Within PBEsol+U+V, V3MoO6 [R3] (element: V) is found to have an average U value from linear response theory of 6.10 eV, a metal–ligand Hubbard ⟨V⟩ (LR) of 1.10 eV and a d-state share of the valence band edge calculated with PBEsol+U+V of 58 %.